Computed values

hafnium cobalt silicide HfCoSi (Pnma), Al substituting for Co, 25% Al
functional: DFT-r2SCAN
N(E) within ~0.4 eV of E_F: 0.500 states/eV per atom

MgLaCoAl₂ intermetallic (P4/mmm), Ni substituting for Co, 1 in 8
functional: DFT-HSE06
N(E) within ~0.4 eV of E_F: 0.301 states/eV per atom

Ta₂Nb₂Ir intermetallic (Fmmm)
functional: DFT-HSE06
N(E) within ~0.4 eV of E_F: 0.520 states/eV per atom

HfCoAl intermetallic (P31m)
functional: DFT-r2SCAN
N(E) within ~0.4 eV of E_F: 0.662 states/eV per atom

Ni3Au3InSn5 (P3m1), neutral Au vacancy (site 1 of 3), 36-atom cell
functional: DFT-PBEsol
N(E) within ~0.4 eV of E_F: 0.463 states/eV per atom

NiCu₇Zn₄ intermetallic (P-1), neutral Zn-site vacancy (site 2 of 2), 24-atom cell
functional: AM05
N(E) within ~0.4 eV of E_F: 0.357 states/eV per atom

Hf2Ge (I4/mcm)
functional: rev-vdW-DF2
N(E) within ~0.4 eV of E_F: 0.450 states/eV per atom

tin platinum germanide SnPtGe (F-43m), Al substituting for Ge, 1 in 8
functional: DFT-r2SCAN
remark: doubtful
N(E) within ~0.4 eV of E_F: 0.307 states/eV per atom

Mg₄Ag₄Zn₇Ga intermetallic (C2), far pair
functional: DFT-r2SCAN
N(E) within ~0.4 eV of E_F: 0.280 states/eV per atom

V4N3 (I4/mmm)
functional: DFT (LDA)
N(E) within ~0.4 eV of E_F: 0.663 states/eV per atom

Ti₃Co₄Zn intermetallic (R-3m), Hf substituting for Ti (14-fold site), 1 in 12
functional: r2SCAN+rVV10
N(E) within ~0.4 eV of E_F: 0.410 states/eV per atom
degree of spin polarisation around E_F: 56.80 %
total magnetization of the cell: 8.062 μB
maximum local spin moment: 1.151 μB

YFe₂BSi (I4mm)
functional: DFT-HSE06
N(E) within ~0.4 eV of E_F: 0.412 states/eV per atom
degree of spin polarisation around E_F: -16.75 %
maximum local spin moment: 2.990 μB

Mg₁₄YSn intermetallic (Amm2), Cd substituting for Mg (site 4 of 7), 1 in 42
functional: OFR2
N(E) within ~0.4 eV of E_F: 0.465 states/eV per atom

niobium telluride Nb₂Te (P4/nmm), neutral H interstitial, 24-atom cell
functional: DFT (LDA)
N(E) within ~0.4 eV of E_F: 0.666 states/eV per atom

Sr₅In₃ intermetallic (Fmmm)
functional: DFT-PBEsol
N(E) within ~0.4 eV of E_F: 1.098 states/eV per atom

Nb2MoSi2 (P4/mbm), Cr substituting for Mo, 1 in 6
functional: AM05
N(E) within ~0.4 eV of E_F: 0.661 states/eV per atom
degree of spin polarisation around E_F: 1.91 %
maximum local spin moment: 1.836 μB